Simulation summary

crystal, symmetry, functional, remark, enthalpy of mixing ΔH_mix with respect to pure Im3̄m rubidium and Im3̄m sodium [meV atom⁻¹]
RbNa₅, P3̄m1, TPSS, doubtful: it includes the strain energy of another functional's geometry, 33.89